Relaxed structures from a DFT study of the reaction Si2H6* → SiH3SiH2* + H* on Si-terminated Mo3Si(110) precovered with 3.7 PF3 per nm²

They can include metastable forms and reference structures, such as a clean host or a free molecule. Learned potentials proposed many of the starting structures, and made any amorphous part.

A slab (F15Mo48P5Si24), relaxed in rev-vdW-DF2 with the first 32 atoms held:
92
Lattice="11.9807 0 0 -3.9936 11.2955 0 0 0 25" pbc="T T F"
Si 5.99 0 6
Si 9.984 1.412 6
Si 1.997 2.824 6
Si 5.99 4.236 6
Si -1.997 5.648 6
Si 1.997 7.06 6
Si 5.99 8.472 6
Si -1.997 9.884 6
Mo 0.499 0.706 6.865
Mo 3.494 0.706 6.865
Mo -0.499 3.53 6.865
Mo 8.486 3.53 6.865
Mo 4.493 6.354 6.865
Mo 7.488 6.354 6.865
Mo 0.499 9.178 6.865
Mo 3.494 9.178 6.865
Mo 7.987 0.706 7.729
Mo 5.99 2.118 7.729
Mo 3.994 3.53 7.729
Mo 1.997 4.942 7.729
Mo 0 6.354 7.729
Mo -1.997 7.766 7.729
Mo 7.987 9.178 7.729
Mo 5.99 10.589 7.729
Mo 1.498 2.118 8.594
Mo 10.483 2.118 8.594
Mo 6.489 4.942 8.594
Mo 9.485 4.942 8.594
Mo 2.496 7.766 8.594
Mo 5.491 7.766 8.594
Mo -1.498 10.589 8.594
Mo 1.498 10.589 8.594
Si 0.016 0.002 9.422
Si 3.983 1.416 9.445
Si 7.984 2.837 9.424
Si 3.987 5.657 9.449
Si 7.996 7.054 9.442
Si 0.013 8.472 9.448
Si 3.988 9.878 9.422
Si -0.002 4.234 9.46
Mo 9.416 0.611 10.297
Mo 6.518 0.816 10.309
Mo 5.391 3.481 10.31
Mo 2.531 3.609 10.325
Mo 1.448 6.282 10.323
Mo -1.436 6.418 10.314
Mo -2.509 9.07 10.309
Mo 6.584 9.245 10.3
Mo -0.015 2.091 11.141
Mo 5.996 6.363 11.139
Mo 4.014 7.8 11.143
Mo 2.019 9.207 11.148
Mo 1.993 0.691 11.16
Mo 9.971 3.505 11.154
Mo 7.976 4.931 11.152
Mo 0.006 10.595 11.152
Mo 7.554 2.209 12.063
Mo 4.457 10.538 12.118
Mo 7.549 10.68 12.062
Mo -0.377 7.918 12.248
Mo 4.409 1.995 12.263
Mo 0.369 4.746 12.261
Mo 3.61 5.122 12.252
Mo 8.393 7.638 12.259
Si -1.946 5.743 12.637
Si 1.94 6.98 12.634
Si 6.034 8.566 12.649
Si 6.062 0.066 12.668
Si 9.925 1.329 12.666
Si 2.073 2.902 12.655
Si 5.945 4.136 12.656
Si -2.079 9.799 12.662
P 4.384 1.757 14.634
P -0.058 4.111 14.558
P 3.955 5.719 14.562
P 8.135 7.429 14.62
P 0.014 8.291 14.592
F -0.463 2.592 14.801
F 4.665 7.117 14.808
F 1.326 9.092 14.977
F 7.253 6.206 15.092
F 3.894 0.364 15.196
F -1.273 4.72 15.377
F 5.693 1.901 15.505
F 4.88 4.877 15.534
F 7.465 8.556 15.504
F -0.968 9.146 15.49
F 3.439 2.636 15.552
F 2.788 5.967 15.592
F 0.207 7.096 15.605
F 9.343 7.14 15.595
F 1.003 4.18 15.716
